Calculated properties

According to DFT (PBEsol), the (10-10) surface of TiPd2In [P63/mmc] (7.6 Å film) has a DOS near E_F (about ±0.2 eV) of 0.719 states/eV per atom.
At the DFT (PBEsol) level, Mn2YSi(11-20) surface [No. 160] (7.7 Å thick film) (remark: doubtful) shows a DOS near E_F (about ±0.2 eV) of 0.861 states/eV per atom, an electron spin polarization in an energy window around E_F of 3.46 % and a max. atomic spin moment m_s of 2.020 Bohr magnetons.
According to r2SCAN+SOC, MoV4(0001) surface [No. 166] (13.0 Å thick film) has a DOS near E_F (about ±0.2 eV) of 1.498 states/eV per atom.
According to r2SCAN+rVV10, V3SiC(110) surface [No. 63] (8.6 Å thick film) has a DOS near E_F (about ±0.2 eV) of 0.703 states/eV per atom.
According to DFT (PBEsol), the (010) surface of Mg2Pd3Zn4 [C2/m] (3.9 Å film) has a DOS near E_F (about ±0.2 eV) of 0.392 states/eV per atom.
According to r2SCAN meta-GGA, SnZnSc(010) surface [No. 62] (6.4 Å thick film) has a DOS near E_F (about ±0.2 eV) of 0.610 states/eV per atom.
At the r2SCAN meta-GGA level, PtFeMnTi [No. 216] shows a DOS near E_F (about ±0.2 eV) of 0.340 states/eV per atom, a mean Fermi velocity ⟨v_F⟩ of 3.641 10⁵ m/s, an electron spin polarization in an energy window around E_F of 68.65 % and a max. atomic spin moment m_s of 3.517 Bohr magnetons.
According to rMS-RPBEl, the (11-20) surface plane of ScSe (scandium monoselenide) [No. 187] (12.6 Å thick film) has a DOS near E_F (about ±0.2 eV) of 0.795 states/eV per atom.
According to r2SCAN meta-GGA, Zn4VTi(110) surface [No. 123] (7.7 Å thick film) (remark: doubtful) has a DOS near E_F (about ±0.2 eV) of 0.462 states/eV per atom, an electron spin polarization in an energy window around E_F of 1.48 % and a max. atomic spin moment m_s of 2.286 Bohr magnetons.
According to DFT (PBEsol), the (110) surface of Sc5Pd4Au [P4/mmm] (9.2 Å film) has a DOS near E_F (about ±0.2 eV) of 0.690 states/eV per atom.
According to WC, SnRhSr(100) surface [No. 129] (6.7 Å thick film) has a DOS near E_F (about ±0.2 eV) of 0.586 states/eV per atom.
According to BLYP, Al2Zn2Au5(010) surface [No. 12] (8.7 Å thick film) has a DOS near E_F (about ±0.2 eV) of 0.314 states/eV per atom.
At the r2SCAN meta-GGA level, Ga2NiCa [No. 63] shows a DOS near E_F (about ±0.2 eV) of 0.438 states/eV per atom.
According to r2SCAN meta-GGA, Ni4Pd4Rh [No. 139] has a DOS near E_F (about ±0.2 eV) of 0.993 states/eV per atom, an electron spin polarization in an energy window around E_F of -74.60 % and a max. atomic spin moment m_s of 1.109 Bohr magnetons.
At the optB88-vdW level, SnZn2Au8(100) surface [No. 12] (14.1 Å thick film) shows a DOS near E_F (about ±0.2 eV) of 0.291 states/eV per atom.
At the HSEsol level, the (110) surface of Ta2Pd3 [I4/mmm] (4.0 Å film) shows a DOS near E_F (about ±0.2 eV) of 0.732 states/eV per atom.
According to DFT-LDA, GaNiSc2(110) surface [No. 123] (4.5 Å thick film) has a DOS near E_F (about ±0.2 eV) of 1.411 states/eV per atom.
According to r2SCAN meta-GGA, RhNbAs2(001) surface [No. 62] (12.7 Å thick film) has a DOS near E_F (about ±0.2 eV) of 0.586 states/eV per atom.
According to BEEF-vdW, Zn2PdMg4 [No. 166] has a DOS near E_F (about ±0.2 eV) of 0.323 states/eV per atom.
At the rVV10 level, NiMoB2(010) surface [No. 11] (9.1 Å thick film) shows a DOS near E_F (about ±0.2 eV) of 0.393 states/eV per atom.
At the HSE06 hybrid DFT level, the (001) surface of Zr2N [I41/amd] (4.8 Å film) shows a DOS near E_F (about ±0.2 eV) of 0.492 states/eV per atom.
At the DFT-LDA level, CuIrTi4(110) surface [No. 123] (6.4 Å thick film) shows a DOS near E_F (about ±0.2 eV) of 1.459 states/eV per atom.
According to DFT (PBEsol), a (001) film of BaSr (about 10 Å thick, with Eu for the outermost Sr) has a DOS near E_F (about ±0.2 eV) of 1.571 states/eV per atom, an electron spin polarization in an energy window around E_F of 11.46 % and a max. atomic spin moment m_s of 7.131 Bohr magnetons.
According to DFT (PBEsol), PtIr5(010) surface [No. 65] (5.8 Å thick film) has a DOS near E_F (about ±0.2 eV) of 1.307 states/eV per atom.